Simulation summary

According to ωB97M-V//ωB97X-D3(BJ), gaseous OsO3F (name: fluorotrioxoosmium) has an O 2p contribution to the orbital from which the electron is removed in vertical ionisation of 48 %, an Os 5d contribution to the orbital from which the electron is removed in vertical ionisation of 42 %, a F 2p contribution to the orbital from which the electron is removed in vertical ionisation of 6 % and a r_rms of the orbital vacated on vertical ionisation of 1.4 Å. At the ωB97M-V//ωB97X-D3(BJ) level, gaseous GeH3(OtBu) (name: (tert-butoxy)germane) shows an O 2p contribution to the orbital from which the electron is removed in vertical ionisation of 64 %, a C 2p contribution to the orbital from which the electron is removed in vertical ionisation of 19 %, a H 1s contribution to the orbital from which the electron is removed in vertical ionisation of 13 % and a r_rms of the orbital vacated on vertical ionisation of 1.7 Å. According to ωB97M-V//ωB97X-D3(BJ), gaseous Ag(dmae) (name: (2-dimethylaminoethoxo)silver) has an O 2p contribution to the orbital from which the electron is removed in vertical ionisation of 72 %, a H 1s contribution to the orbital from which the electron is removed in vertical ionisation of 12 %, an Ag 4d contribution to the orbital from which the electron is removed in vertical ionisation of 6 % and a r_rms of the orbital vacated on vertical ionisation of 1.5 Å. According to ωB97M-V//ωB97X-D3(BJ), gaseous CrO2 (name: chromium dioxide) (remark: spin-contaminated) has an O 2p contribution to the orbital from which the electron is removed in vertical ionisation of 66 %, a Cr 3d contribution to the orbital from which the electron is removed in vertical ionisation of 28 %, a residual weight of the vertically ionized orbital after projecting out the occupied free-atom shells of 5 % and a r_rms of the orbital vacated on vertical ionisation of 1.5 Å. According to ωB97M-V//ωB97X-D3(BJ), gaseous ZnMe(OiPr) (name: isopropoxo(methyl)zinc) has an O 2p contribution to the orbital from which the electron is removed in vertical ionisation of 75 %, a C 2p contribution to the orbital from which the electron is removed in vertical ionisation of 16 % and a r_rms of the orbital vacated on vertical ionisation of 1.4 Å. According to ωB97M-V//ωB97X-D3(BJ), gaseous SiF3(OAc) (name: (acetato)trifluorosilane) has an O 2p contribution to the orbital from which the electron is removed in vertical ionisation of 86 %, a C 2p contribution to the orbital from which the electron is removed in vertical ionisation of 9 % and a r_rms of the orbital vacated on vertical ionisation of 1.4 Å. At the ωB97M-V//ωB97X-D3(BJ) level, gaseous Ge(OMe)4 (name: tetramethoxygermane) shows an O 2p contribution to the orbital from which the electron is removed in vertical ionisation of 77 %, a H 1s contribution to the orbital from which the electron is removed in vertical ionisation of 14 %, a C 2p contribution to the orbital from which the electron is removed in vertical ionisation of 6 % and a r_rms of the orbital vacated on vertical ionisation of 2.0 Å. At the ωB97M-V//ωB97X-D3(BJ) level, gaseous PO(OH) (name: hydroxooxophosphorus) shows an O 2p contribution to the orbital from which the electron is removed in vertical ionisation of 64 %, a P 3s contribution to the orbital from which the electron is removed in vertical ionisation of 17 %, a P 3p contribution to the orbital from which the electron is removed in vertical ionisation of 12 % and a r_rms of the orbital vacated on vertical ionisation of 1.5 Å.